Calculated properties

When Ru2Os3CrV6 (Immm) is calculated with PBEsol, the density of states within about 0.4 eV of the Fermi energy is 1.073 states/eV per atom, the Hill shear modulus is 124.7 GPa, the Hill Young's modulus EH is 327.5 GPa, the maximum phonon frequency at Γ (simulation cell) is 305.2 cm-1, the alloy formation enthalpy from the Immm parent compounds V6CrRu5 and V6CrOs5 is -11.29 meV/atom and the Poisson's ratio νH in the Hill approximation is 0.313.
We ran PBEsol on a neutral cobalt-on-arsenic antisite (site 2 of 3) in PtCo3La2As4 (P-4m2) (30-site supercell) and found that its density of states within about 0.4 eV of the Fermi energy is 0.645 states/eV per atom, its spin polarization near EF is -12.25 %, its total spin moment per cell is 5.873 μB and its highest spin magnetic moment among all atomic sites is 1.489 μB.
When a substitutional zinc impurity at the palladium site (site 2 of 2) in PdCa2 (P31m) (site fraction 1/9) is calculated with r²SCAN, the density of states within about 0.4 eV of the Fermi energy is 0.505 states/eV per atom.
We ran BEEF-vdW on Pt4SSe4Te3 (Cm) and found that its density of states within about 0.4 eV of the Fermi energy is 0.309 states/eV per atom.
We ran vdW-DF on W6ZrB7 (C2/c) (far configuration) and found that its density of states within about 0.4 eV of the Fermi energy is 0.364 states/eV per atom.
When a neutral aluminum-site vacancy in D03 AlV3 (32-site supercell) is calculated with SCAN+rVV10 (remark: doubtful: the average over energy may be far from the value at the Fermi level itself, and can even change the other way), the density of states within about 0.4 eV of the Fermi energy is 1.056 states/eV per atom.
We ran HSE06 on PtTa3 (Pm-3n) and found that its density of states within about 0.4 eV of the Fermi energy is 0.733 states/eV per atom.
When CsCl-type InPd is calculated with r²SCAN, the density of states within about 0.4 eV of the Fermi energy is 0.319 states/eV per atom.
When a neutral Hf vacancy in HfAgZn (P4/nmm) (24-atom cell) is calculated with optPBE-vdW, the density of states within about 0.4 eV of the Fermi energy is 0.542 states/eV per atom.
When C substituting for B in TaAlB (C2/c) (1 in 10) is calculated with r²SCAN, the density of states within about 0.4 eV of the Fermi energy is 0.309 states/eV per atom.
When a neutral Ti interstitial in Ti3GaC (Cmmm) (30-atom cell) is calculated with r2SCAN+D3(BJ)-ATM (remark: doubtful: the average over energy may be far from the value at the Fermi level itself, and can even change the other way), the density of states within about 0.4 eV of the Fermi energy is 0.631 states/eV per atom.
We ran rSCAN on Co6BSnPb (F-43m) and found that its density of states within about 0.4 eV of the Fermi energy is 0.796 states/eV per atom, its spin polarization near EF is -59.15 % and its highest spin magnetic moment among all atomic sites is 1.604 μB.
In experiments on Fe0.5Co0.5 (B2, Pm-3m), the ordered moment is 3 μB (for Fe, ordered alloy, approximate value, polarised neutron diffraction). We ran LDA on FeCo (P4mm) and found that its density of states within about 0.4 eV of the Fermi energy is 0.808 states/eV per atom, its spin polarization near EF is -62.09 % and its highest spin magnetic moment among all atomic sites is 2.849 μB.
When a substitutional hafnium impurity at the tantalum site (next to 7 Al, 5 Cu, 1 Ta and 3 W) in Al4Cu4WTa3 (Cm) (site fraction 1/9) is calculated with rev-vdW-DF2, the density of states within about 0.4 eV of the Fermi energy is 0.461 states/eV per atom.
We ran r²SCAN on a neutral yttrium-site vacancy in GaRuY (P-6m2) (36-site supercell) and found that its density of states within about 0.4 eV of the Fermi energy is 0.592 states/eV per atom.
When a substitutional cadmium impurity at the indium site (site 1 of 2) in SnInSb (R3m) (site fraction 1/8) is calculated with PBEsol, the density of states within about 0.4 eV of the Fermi energy is 0.403 states/eV per atom.
When a substitutional antimony impurity at the lead site in NbTiPb2O6 (P4/mmm) (site fraction 1/8) is calculated with HSE12, the density of states within about 0.4 eV of the Fermi energy is 0.264 states/eV per atom.
When a substitutional copper impurity at the rhodium site (site 4 of 4) in Co7Rh4Ru3 (P3m1) (x_Cu = 25%) is calculated with r²SCAN, the density of states within about 0.4 eV of the Fermi energy is 0.978 states/eV per atom, the spin polarization near EF is -21.75 %, the total spin moment per cell is 13.83 μB and the highest spin magnetic moment among all atomic sites is 2.043 μB.
When HfTi4C5 (I4/m) is calculated with HSE06, the density of states within about 0.4 eV of the Fermi energy is 0.102 states/eV per atom.
We ran PBEsol+U on BaSrUCoO6 (F-43m) (remark: doubtful) and found that its density of states within about 0.4 eV of the Fermi energy is 0.404 states/eV per atom and its spin polarization near EF is -83.08 %.
We ran r²SCAN on Sn4AuAg3Sb4 (Pc) (remark: doubtful) and found that its density of states within about 0.4 eV of the Fermi energy is 0.364 states/eV per atom.
We ran r²SCAN on a substitutional chlorine impurity at the carbon site (next to 6 Zr) in TiZr5C6 (P-1) (site fraction 1/18) and found that its density of states within about 0.4 eV of the Fermi energy is 0.173 states/eV per atom.
We ran PBEsol on a neutral antimony-on-palladium antisite in PdPt4MgSb (P4/mmm) (28-site supercell) and found that its density of states within about 0.4 eV of the Fermi energy is 0.332 states/eV per atom.
We ran PBEsol on Al2CuIr (Fm-3m) and found that its density of states within about 0.4 eV of the Fermi energy is 0.376 states/eV per atom.
When a substitutional germanium impurity at the arsenic site (site 2 of 2) in ordered NbAs0.25P0.75 (Cm) (site fraction 1/4) is calculated with r²SCAN, the density of states within about 0.4 eV of the Fermi energy is 0.347 states/eV per atom.
When a substitutional platinum impurity at the silver site in Ag2Au (I4/mmm) (site fraction 1/18) is calculated with r²SCAN (remark: doubtful), the density of states within about 0.4 eV of the Fermi energy is 0.238 states/eV per atom.
We ran optB88-vdW on a substitutional arsenic impurity at the tellurium site (next to 2 Ti and 1 Zr) in ordered Zr0.5Ti0.5Se1.5Te0.5 (Pm) (site fraction 1/4) and found that its density of states within about 0.4 eV of the Fermi energy is 0.333 states/eV per atom.
We ran GFN1-xTB (tight binding) on a substitutional oxygen impurity at the sulfur site (6-fold site) in Nb3S4 (P6_3/m) (site fraction 1/16) and found that its density of states within about 0.4 eV of the Fermi energy is 0.957 states/eV per atom.
When a neutral calcium-site vacancy in Ni4Ca3Si4 (I-43m) (33-site supercell) is calculated with optB86b-vdW, the density of states within about 0.4 eV of the Fermi energy is 0.542 states/eV per atom.
When Sc4MgC2S (P-6m2) is calculated with rev-vdW-DF2, the density of states within about 0.4 eV of the Fermi energy is 0.500 states/eV per atom.
We ran HSE06 on BiSnAg4 (F-43m) and found that its density of states within about 0.4 eV of the Fermi energy is 0.302 states/eV per atom.
When a neutral titanium-on-iridium antisite in Ga3Ir2Ti3 (P-62m) (24-site supercell) is calculated with r2SCAN+SOC, the density of states within about 0.4 eV of the Fermi energy is 0.637 states/eV per atom.